First-principles data

According to r2SCAN, interstitial H near the interface of Al2SiO5 on GaN(0001) (3.3 Å into the amorphous Al2SiO5 from interface 2, the N face, (000-1), of GaN against Al2SiO5, bonded to 1 O at charge +1, bonded to 2 Al at charge -1) (remark: one site in one model; includes a wider rearrangement of the stack; not converged with the cell's size; the same calculation in HSE06 missed its lab check) has an energy of the +1/-1 transition level relative to the valence-band edge of GaN of 2.30 eV.
According to r2SCAN, the N_O defect near the interface of SiO2 with the polar faces of GaN (1.2 Å from the N-face GaN (000-1) interface (interface 2) into the amorphous SiO2, bonded to 2 Si) (remark: one site in one model; a metastable level in HSE06; includes a wider rearrangement of the stack; not converged with the cell's size; the same calculation in HSE06 missed its lab check) has an energy of the +1/0 transition level relative to the valence-band edge of GaN of 1.77 eV.
According to HSE06, F on N's site with added H near the interface of Si3N4 on the polar faces of GaN (6.1 Å deep in GaN, interface 1, Ga-face (0001) GaN/Si3N4) (remark: one site in one model; this method missed its lab check) has an energy of the +3/+1 transition level relative to the valence-band edge of GaN of 1.68 eV.
At the TASK level, oxygen on the nitrogen site near the Al2O3/GaN(0001) interface (0.9 Å deep in GaN, interface 1, Ga-face (0001) GaN/Al2O3) (remark: one site in one model; a metastable level in HSE06; the same calculation in HSE06 missed its lab check) shows an energy of the 0/-1 transition level relative to the valence-band edge of GaN of 2.25 eV.